First-principles data

EuNdNi$_{12}$P$_{7}$ (#174)
functional: PBE+U
lattice parameter along the a axis: 9.102 Å
unit cell dimension c: 3.726 Å

VW$_{2}$N$_{3}$ (#155)
functional: SevenNet-l3i5 (machine-learned potential)
remark: without LO-TO splitting
highest phonon wavenumber at q = 0 (without LO–TO splitting): 509 1/cm

SnZnS$_{2}$, 2D slab
functional: r2SCAN
lattice parameter along the a axis: 3.828 Å
mean nearest-neighbour distance: 2.423 Å
separation of the outermost nuclei along the surface normal: 4.787 Å

Ga$_{2}$AlB$_{3}$N$_{6}$ (#146), at a pressure of 6 GPa
functional: LDA
remark: doubtful: the result may have an error that comes from the set-up or the analysis
harmonic average of the effective mass of holes over crystal directions: 0.921 m₀

Pb$_{3}$SnTi$_{2}$O$_{9}$ (#8), uniaxial strain ε = -0.5% along [010]
functional: PBE0
remark: doubtful: the cell may not be fully relaxed
calculated band gap: 4.28 eV

YTaAg2Cu8 (R3m), +2% biaxial strain in the (0001) plane, other dimensions held
functional: r2SCAN
density of states within about 0.4 eV of the Fermi energy: 0.425 states/eV per atom
ΔE vs. the undeformed cell: 10.71 meV atom⁻¹
avg. in-plane stress (+ = tension): 6.098 GPa

LaLi2 (P6/mmm)
functional: PBE
Debye temperature Θ$_{D}$ from the average sound velocity: 211.2 K

Cu$_{3}$In$_{2}$AlO$_{6}$ (#12), uniaxial strain ε = +1.5% along [001]
functional: PET-MAD-S 1.6 (machine-learned potential)
mean atomic volume: 12.3 A^3/atom

Zn3SSeTe (No. 156)
functional: SevenNet-0 (machine-learned potential)
ΔE$_{f}$: -0.63 eV atom⁻¹

ScSbTe3, sheet
functional: PBEsol
remark: doubtful: the k-points may have missed a band edge, or a crossing of bands
CBM depth below vacuum: 3.44 eV

RuCuNi (#107)
functional: PET-OMat-S (machine-learned potential)
lowest zone-center optical phonon frequency (negative if imaginary): 148.8 1/cm

CdSn$_{3}$O$_{4}$ (#25)
functional: r2SCAN+D3(BJ)
remark: doubtful
density of states within about 0.2 eV of the Fermi energy: 0.058 states/eV per atom